Ca3SeTe2 (P-3m1) by MACE-MPA-0 (machine-learned potential) → compression modulus 38 GPa
Be$_2$Mg$_2$STe$_3$ (#115) by DFT-PBEsol → compression modulus 51 GPa
Ta$_2$Co$_3$Ru$_3$ (#69) by SevenNet-0 (machine-learned potential) → compression modulus 234 GPa
Al$_2$BPAs$_2$ (#156) by DFT-PBEsol → compression modulus 86 GPa
BeCaSnSiP$_4$ (#82) by PET-MAD-S 1.6 (machine-learned potential) → compression modulus 65 GPa
CsBrF$_2$ (#166) by vdW-DF-cx → compression modulus 20 GPa
Ni$_2$AgGe (#123) by MACE-MPA-0 (machine-learned potential) → compression modulus 146 GPa
IrRh$_2$Ga$_3$ (#123) by DFT-PBEsol → compression modulus 222 GPa
Ba$_2$AgCuSb$_2$ (#187) by DFT-PBEsol → compression modulus 48 GPa
Ni$_5$SiAs (#123) by DFT-HSE06 → compression modulus 203 GPa
CaMg2Sb2 (P-3m1), at 4 GPa by PET-OMAD-S (machine-learned potential) → compression modulus 57 GPa
Ca$_2$Rh$_3$Pd (#166) by DFT-PBEsol → compression modulus 134 GPa
Sr$_2$Al$_2$O$_5$ (#12) by PET-OMat-S (machine-learned potential) → compression modulus 108 GPa
Ca$_2$PtCu$_3$ (#166) by DFT-PBEsol → compression modulus 94 GPa
MgCd$_2$S$_2$Se (#44) by DFT-r2SCAN → compression modulus 57 GPa
CaNiGa$_6$ (#123) by DFT-PBEsol → compression modulus 77 GPa
Ti$_6$Al$_2$O (#225) by MACE-MPA-0 (machine-learned potential) → compression modulus 148 GPa
Sn$_3$SiO$_8$ (#71) by PET-OMAD-S (machine-learned potential) → compression modulus 199 GPa
CdZnSi$_2$SbP$_3$ (#1) by DFT-PBEsol → compression modulus 76 GPa
AgCu$_2$Sn (#40) by DFT-PBEsol → compression modulus 114 GPa
Gd$_2$Co$_2$SiGe$_5$ (#38) by DFT-PBEsol → compression modulus 113 GPa
Ti4Nb4SeS3 (I4mm) by rVV10 → compression modulus 73 GPa
Mg$_2$Zr$_2$Hg (#139) by DFT-PBEsol → compression modulus 71 GPa
Hg4STeSe2 (Cm) by DFT-PBEsol → compression modulus 47 GPa
In$_2$B$_2$P$_3$As (#115) by PET-OMAD-S (machine-learned potential) → compression modulus 96 GPa
V$_4$CuGa (#65) by MACE-MPA-0 (machine-learned potential) → compression modulus 134 GPa
TaVSi (Imma) by MACE-MPA-0 (machine-learned potential) → compression modulus 211 GPa
Pd$_5$SiP (#123) by DFT-PBEsol → compression modulus 202 GPa
Pb3SrTa2O9 (P63/m) by DFT-PBEsol → compression modulus 91 GPa
TaW4N5 (Amm2) by MACE-MPA-0 (machine-learned potential) → compression modulus 478 GPa
Nb$_3$MoRu$_2$ (#65) by DFT-PBEsol → compression modulus 250 GPa
HfVTa$_4$Nb$_4$ (#2) by PET-OMAD-S (machine-learned potential) → compression modulus 152 GPa